Computed values

Crystal & Symmetry & System & Theory & Remark & Result \\
\hline
beryllium and silicon co-doped GaN, hexagonal BN-like polymorph with planarity enforced, 8.33% and 8.33% of cation sites respectively & - & stress-free, one quasi-random Ga40Be4Si4N48 cell & r2SCAN+rVV10 & - & cell volume per cation 21.33 Å3; ratio of lattice constants c/a 1.454 \\
amorphous In-Ga-Zn oxide (In:Ga:Zn = 2:1:2) & - & Ga atom (neighbours O at 1.83, 1.86 and 1.96 Å; nearest metal Ga at 2.72 Å; 2.26 Å from the defect) with the most spin in its sphere at an O vacancy holding one H (charge 0; as H on metal; the missing O was bonded to 2 Ga and 1 Zn; nearest metals Ga at 1.7 Å, Zn at 1.9 Å, Ga at 2.3 Å, Zn at 3.0 Å and In at 3.4 Å) & LAK on r2SCAN geometries & not checked against measurements; a learned potential made the glass; it may ionize in a larger cell; the isotropic part lacks core polarization; this form is never the stable one in HSE06 & A_iso(⁶⁹Ga) 3253 MHz; smallest-magnitude principal component of the ⁶⁹Ga HFC tensor 3174 MHz; principal value of A(⁶⁹Ga) with the second-largest magnitude 3175 MHz; ⁶⁹Ga hyperfine tensor eigenvalue of greatest magnitude 3409 MHz \\
charge-compensated Ho-doped tetragonal HfO₂ (P42/nmc) with Ho on 6.25% of cation sites and vacancies on 1.56% of O sites & - & stress-free, one quasi-random Hf30Ho2O63 cell & r2SCAN+rVV10 & not checked against measurements & Hill-averaged bulk modulus 204 GPa; VRH shear modulus 64 GPa \\
substitutionally W-doped Zn₂SnO₄ (P₄₁₂₂) (12.5% of Sn sites, 1.5×10²¹ cm⁻³) & - & periodic array of neutral dopants, at the undoped r2SCAN lattice, no spin-orbit coupling & TASK on r2SCAN geometries & not checked against measurements & ΔE_V on doping (host-core aligned) -0.010 eV; Bloch spectral weight of the VB edge 98 %; W character of the VBM 0.2 %; energy of the minority-spin valence band edge relative to the majority-spin edge 0.009 eV; CBM shift upon doping, with host-core alignment 0.143 eV; conduction-band-edge spectral weight after doping 89 % \\
HfN (hafnium mononitride) & Fm-3m & tin diffusing by the vacancy mechanism, on Hf's site, paired with a vacancy of Hf & optB86b-vdW on r2SCAN geometries & not checked against measurements; activation energies built on it missed their lab check & E_m (3D) 3.96 eV; E_saddle,max (solute hops) − E_min (solute–vacancy pair) 1.41 eV \\
HfZrO₄ (HZO) & Pc & La_Hf–Vac_O center, an ordered alloy, in its lowest form at each charge & DD-r2SCAN & not checked against measurements & relaxation volume of the defect with charge 0 9.2 Å3 \\
clean (10-10)-oriented GaN surface & - & O atom (in C6O5W; bonded to C; 5.2 Å above the adsorbate-free surface's top heavy atom) of reacted W(CO)6 (split into C6O5W (on Ga and N) and O (on Ga)), coverage 1.01 per nm² & HSE06 ΔSCF on r2SCAN+rVV10 geometries & its lab check passed, but had no case like this; other products may be lower; less sure, as electrons probably drifted into a level that the hole pulls down & O 1s binding energy (referenced to the vacuum level of the adsorbate-free surface, calibrated to one measured line) 538.82 eV \\
bare (001) facet of the β polymorph of Mo₂N & - & ordered monolayer of the amine C18H39N (R-NH2 → RNH2*, R = octadecyl), 3.69 molecules per nm², 2 per cell & r2SCAN+rVV10 on rev-vdW-DF2 geometries & not checked against measurements; r2SCAN+rVV10's magnetism here may be an artefact & bare-substrate work function 3.80 eV \\
hydroxylated α-cristobalite SiO₂(101) (single silanols, 4.9 OH/nm²) & - & band of the bend of OH bonded to Si (the higher in wavenumber of 2 such; one mode per cell) at the reacting site before the step O-Ru(C5H5)* + HCOOH → O-Ru(O2CH)* + CpH (earlier: RuCp2 binds at O-H and loses Cp as CpH), 1.6 nm² cell & rev-vdW-DF2 & not checked against measurements & out-of-plane IR intensity per cell 34 km/mol \\
HfSiO4 & I41/amd & Pd on Si's site & DFT-HSE06 & less sure for a partly filled d or f shell; the host's gap may be too narrow & donor level (+1/0) above E_v 1.10 eV; donor level (+1/0) below E_c 6.14 eV; acceptor level (0/-1) above E_v 2.34 eV; acceptor level (0/-1) below E_c 4.90 eV; double acceptor level (-1/-2) above E_v 3.68 eV; double acceptor level (-1/-2) below E_c 3.56 eV \\
V-doped Ge (Fd-3m, 3.4×10²⁰ cm⁻³, 0.781 at.% substitutional V) & - & periodic array of neutral dopants, at the undoped r2SCAN lattice, no spin-orbit coupling, conduction band edge taken at L & TASK on r2SCAN geometries & not checked against measurements & number of mobile holes per impurity atom 1 \\
clean Mo(110) surface & - & band of the rock of CH3 bonded to three Mo (mixed with the torsion of CH3 bonded to three Mo; the lower in wavenumber of 2 such; one mode per cell) at the reacting site after the step AlMe2(OiPr) → AlMe(OiPr)* + Me*, 1.1 nm² cell & DFT-PBEsol & not checked against measurements; the product may have lower forms & out-of-plane IR intensity per cell 0.0 km/mol \\
near-interface trivalent silicon (two Si back bonds, one O back bond), HfO₂ on Si(001) & - & 0.6 Å into the Si from interface 2, the lower (001) face of Si against HfO2, total charge 0, reaction: Si-H + H2O → Si-OH + H2 & DFT-r2SCAN & one path at one site in one model; not checked against measurements & energy barrier from the initial state to the transition state 1.67 eV; reverse energy barrier 2.54 eV; energy difference between final and initial states, E_f − E_i -0.86 eV \\
ZnO (zinc(II) oxide) & - & Mo_Zn, charge +3, 1 unpaired electron & DFT-r2SCAN & - & Mo–O distance (5th nearest O atom) 2.18 angstrom; k_stretch(Mo–O) for the 5th nearest O 1.6 eV/Å² \\
ZrSi₂ (zirconium disilicide) & Cmcm & oxygen hopping between interstitial positions, in the slowest direction, along [010] & r2SCAN + harmonic transition-state theory & not checked against measurements; an unconverged hop may be higher; most of the impurity would be trapped at vacancies, so a measured diffusivity would be lower & log₁₀[D(100 °C)/(m² s⁻¹)] -25.3; log₁₀[D(400 °C)/(m² s⁻¹)] -16.9; log₁₀[D(800 °C)/(m² s⁻¹)] -13.0; diffusion activation energy Q (from the slope of the Arrhenius plot at 400 °C) 1.39 eV; log10 of the diffusion pre-exponential factor D_0 (m²/s) at 400 °C -6.5 \\
A-type lanthana & - & Cr_La, net spin 1 μB at charge +4 and 0 μB at charge +3 & HISS & an unsure charge correction & ΔQ (+4/+3) 3.59 amu^½ Å; maximum displacement of any atom between the q = +4 and q = +3 geometries 0.26 angstrom \\